Computed values

sapphire (Al2O3), nearest-neighbor H_i–Hf_Al pair, charge -1, spin 1/2, about C1 symmetry, nucleus: Al with 6 O at 1.83 to 1.98 Å, 3.66 Å from the atom with the most spin
functional: r2SCAN on HSE06 geometries
²⁷Al quadrupolar coupling constant: -3.07 MHz
N↑ − N↓ in the atom's Voronoi cell: 0.004 electrons

wurtzite AlN, nearest-neighbor Vac_N–B_Al pair, charge 0, spin 1/2, about Cs symmetry, nucleus: Al with 4 N at 1.88 to 1.91 Å, 2.87 Å from the atom with the most spin, mean of 2 alike, the higher in isotropic coupling's size of 2 such
functional: HSE
²⁷Al quadrupolar coupling constant: 1.75 MHz
electric field gradient asymmetry parameter: 0.57
N↑ − N↓ in the atom's Voronoi cell: 0.017 electrons
atomic s spin population ρs (PAW sphere): 0.004 electrons
integrated p spin density inside the atomic PAW sphere: 0.004 electrons
d contribution to the site's PAW-sphere spin magnetisation: 0.003 electrons